Computed values

r2SCAN+rVV10 predicts that a free-standing (101) film of 8 cation layers cut from tetragonal (P42/nmc) Hf0.5Zr0.5O2 (indexed on a 3.6 × 3.6 × 5.2 Å cell, Hf and Zr in alternate planes, with 4 × (O replaced by 2 F) on each face per 45 Å² cell) (remark: not checked against measurements; it may have no barrier to the lower form; only metastable; the k-mesh can miss a band edge) has an electron affinity χ referenced to the bulk CBM on the side with the higher vacuum level of 3.51 eV and an electron affinity χ of the lower-E_vac face, referenced to the bulk conduction band minimum of 3.41 eV.
one-shot HSE06 on r2SCAN+rVV10 orbitals and geometries gives a free-standing β-Ga₂O₃ (-201) slab (C2/m phase) with 4 cation layers (orientation given in the axes of a 12.2 × 3.0 × 5.8 Å cell, both faces clean) (remark: not checked against measurements; the k-mesh can miss a band edge) a mean electron affinity χ of the two faces, referenced to the bulk conduction band minimum of 4.79 eV.